Calculated properties

CH3CH2CH3* dissociation to CH3CH2CH2* + H* at the (10-15) surface of ruthenium by RPBE//rev-vdW-DF2 => E_a,app (from the gas-phase reactant) 0.87 eV
reaction Mo(CH2CHCH2)Cp(CO)2* → Mo(CH2CHCH2)(CO)2* + (Cp)* on Mo(110) precovered with 2.9 CH2CHCH2 per nm², lateral cell area: 1.75 nm² by RPBE//rev-vdW-DF2 (remark: the layer rearranges into a higher form than its reference, and a lower one may exist; the search may have missed a lower arrangement of the layer; a lower path may have been missed; only an estimate, as no saddle converged; DFT didn't follow the whole path) => E_a,app (from the gas-phase reactant) 3.29 eV